Calculated properties

At the r²SCAN level, rock-salt BaTe in Fm-3m shows a density ρ of 4.99 g/cc and a crystal binding energy relative to isolated atoms of 4.27 eV per atom. In the lab, BaTe (Fm-3m) shows a density of 5.13 g/cm³ (298 K) and a cohesive energy of 3.66 eV per atom (heats of formation).

At the GGA-PBE level, K6AsI3 in P-3m1 shows a density ρ of 2.28 g/cc, a decomposition energy (negative if stable) of 55 meV atom⁻¹ and a crystal binding energy relative to isolated atoms of 2.19 eV per atom.

At the r2SCAN+rVV10 level, Na(HF)2F·H2O in P-1 shows a density ρ of 2.03 g/cc, a decomposition energy (negative if stable) of 23 meV atom⁻¹ and a crystal binding energy relative to isolated atoms of 3.58 eV per atom.

According to r²SCAN, CsNaCa2Bi2 in P-3m1 has a density ρ of 4.50 g/cc, a decomposition energy (negative if stable) of 54 meV atom⁻¹ and a crystal binding energy relative to isolated atoms of 2.58 eV per atom.

According to r²SCAN, TbCuAl in Imma has a density ρ of 7.55 g/cc, a decomposition energy (negative if stable) of 68 meV atom⁻¹ and a D(E_F) of 0.53 per eV per atom.

At the HSE level, Rb2NaGdF6 in I4/m shows a theoretical minimum direct energy gap of 8.45 eV.

At the r2SCAN+rVV10 level, FeAl2S4 in P-3m1 shows a density ρ of 2.84 g/cc, a decomposition energy (negative if stable) of 49 meV atom⁻¹ and a crystal binding energy relative to isolated atoms of 4.54 eV per atom.

At the DD-RSH-CAM with spin-orbit coupling level, MgSe in P4332 shows a theoretical lowest direct band-to-band transition energy minus band gap in DD-RSH-CAM of 0.00 eV.

At the r2SCAN+rVV10 level, β-HfNBr shows a density ρ of 8.23 g/cc, a decomposition energy (negative if stable) of -157 meV atom⁻¹ and a crystal binding energy relative to isolated atoms of 6.27 eV per atom.

At the HSE level, Tl4SnSe2S2 in Cc shows a theoretical bandgap energy of 1.83 eV.

According to r²SCAN, pyrite-type NiS2 in Pa-3 has a theoretical minimum direct energy gap of 0.82 eV.

According to r²SCAN, CaU3N6 in P-3m1 (remark: the magnetic order is undecided) has a site magnetic moment (max.) of 0.78 μ_B, a spontaneous magnetization of 0.17 T, a Fermi-level spin polarization magnitude of 100 % and a magnetic energy difference ΔE = E_other − E_FM (lowest-energy other order) of 1 meV per magnetic atom.